First-principles data

Task: estimate the r²SCAN result for W at the Σ11 (113) symmetric tilt boundary about [1-10] in fcc Rh (substituting for Rh, 1.19 solute atoms per nm²) (remark: the solute's site lies off the boundary plane).
Answer: min. W-Rh interatomic distance, d_min 2.62 Å, q_Bader(W solute) 1.18 e and additional expansion perpendicular to the boundary plane vs. the clean boundary 0.01 Å